Crystal	System	Theory	Remark	Isotropic ²⁷Al hyperfine coupling a [MHz]	Axial ²⁷Al hyperfine coupling b (A∥ = a + 2b) [MHz]
aluminum nitride	yttrium substituting for aluminum next to yttrium substituting for aluminum, charge -1, spin 1/2, about Cs symmetry, nucleus: Al with 4 N at 1.82 to 1.91 Å, 3.13 Å from the atom with the most spin, mean of 2 alike	HSE06	the isotropic part lacks core polarization	21.9	0.92